{"compound": "monoclinic Sr₄Ca₃Au₂", "space_group": "#12", "system": "neutral Sr-site vacancy (V_Sr) (15-fold site), periodic cell with 27 atoms", "method": "PBEsol", "density of electronic states g(E) within roughly 0.4 eV on either side of the Fermi level [states/eV per atom]": 0.929}
{"compound": "tetragonal CaScSb", "space_group": "#139", "method": "r2SCAN", "density of electronic states g(E) within roughly 0.4 eV on either side of the Fermi level [states/eV per atom]": 0.925}
{"compound": "tetragonal MgPd₁₄In", "space_group": "#123", "system": "neutral Pd-site vacancy (V_Pd) (site 1 of 5), periodic cell with 32 atoms", "method": "GAM", "density of electronic states g(E) within roughly 0.4 eV on either side of the Fermi level [states/eV per atom]": 1.132}
{"compound": "trigonal Nb₃Co₈Al", "space_group": "#156", "system": "neutral antisite Co on the Nb sublattice (Co_Nb) (next to 12 Co and 4 Nb), periodic cell with 36 atoms", "method": "PBEsol", "density of electronic states g(E) within roughly 0.4 eV on either side of the Fermi level [states/eV per atom]": 1.317, "spin polarization around the Fermi energy [%]": -16.88, "total magnetization of the cell [Bohr magnetons]": 14.77, "max. atomic spin moment m_s [Bohr magnetons]": 1.263}
{"compound": "trigonal Y₃AuAl₃Si₂", "space_group": "#157", "system": "neutral Si-site vacancy (V_Si), periodic cell with 27 atoms", "method": "rMS-RPBEl", "density of electronic states g(E) within roughly 0.4 eV on either side of the Fermi level [states/eV per atom]": 0.433}
{"compound": "rhombohedral SnGe₈Si", "space_group": "#160", "method": "LDA", "density of electronic states g(E) within roughly 0.4 eV on either side of the Fermi level [states/eV per atom]": 0.058}
{"compound": "monoclinic YSc₃GeBiTe₂", "space_group": "#6", "method": "PBEsol", "density of electronic states g(E) within roughly 0.4 eV on either side of the Fermi level [states/eV per atom]": 0.358, "polycrystalline shear modulus in the Voigt-Reuss-Hill approximation [GPa]": 39.75, "Hill-averaged Young's modulus [GPa]": 99.79, "highest Γ-point phonon frequency of the simulation cell [cm⁻¹]": 243.8, "enthalpy of mixing ΔH_mix from the P2/m end members Sc₄GeBiTe₂ and Y₄GeBiTe₂ [meV/atom]": 16.03, "ν_VRH": 0.255}
{"compound": "orthorhombic CaFe₂C₂", "space_group": "#70", "method": "TM", "density of electronic states g(E) within roughly 0.4 eV on either side of the Fermi level [states/eV per atom]": 0.355}
{"compound": "tetragonal Pd₂Si", "space_group": "#129", "system": "Ge atom occupying a Si lattice site (Ge_Si), substituted fraction x = 1/8", "method": "r2SCAN", "density of electronic states g(E) within roughly 0.4 eV on either side of the Fermi level [states/eV per atom]": 0.172}
{"compound": "monoclinic HfZr₃Se₄Te₄", "space_group": "#8", "system": "Sb atom occupying a Te lattice site (Sb_Te) (site 4 of 4), 25% Sb-doped", "method": "r2SCAN+SOC", "density of electronic states g(E) within roughly 0.4 eV on either side of the Fermi level [states/eV per atom]": 0.286}
{"compound": "rhombohedral Sc₄AgZnGa₂", "space_group": "#166", "method": "r2SCAN", "density of electronic states g(E) within roughly 0.4 eV on either side of the Fermi level [states/eV per atom]": 0.655}
{"compound": "orthorhombic CaCo₂Ga₃", "space_group": "#63", "method": "SG4", "density of electronic states g(E) within roughly 0.4 eV on either side of the Fermi level [states/eV per atom]": 0.695}